{"formula": "Si_C near the 4H-SiC(1-100)/SiO2 interface", "case": "0.7 Å into the 4H-SiC from interface 1, at a site bonded to 4 Si", "xc": "HISS", "remark": "one site in one model; shallow levels aren't counted; includes a wider rearrangement of the stack; a charge may be bound only by the small cell", "stable charge with the Fermi level at the VBM of 4H-SiC [e]": 2, "stable charge with the Fermi level at the CBM of 4H-SiC [e]": 0.00}